DFT results

We ran Stillinger-Weber (force field) on an atomically thin sheet of WS2 (ε_biax = +1.6% in plane) and found that its min. optical phonon freq. at Γ (imag. as negative) is 276.1 cm⁻¹. When tetragonal HfTaC2 (#123) is calculated with LDA, the min. optical phonon freq. at Γ (imag. as negative) is 166.9 cm⁻¹. When rhombohedral TiTaCSi (#160) is calculated with SevenNet-l3i5 (machine-learned potential), the min. optical phonon freq. at Γ (imag. as negative) is 158.7 cm⁻¹. When Cu2Al3 (P-3m1) (-0.8% biaxial strain in the (0001) plane) is calculated with r2SCAN, the min. optical phonon freq. at Γ (imag. as negative) is 136.8 cm⁻¹.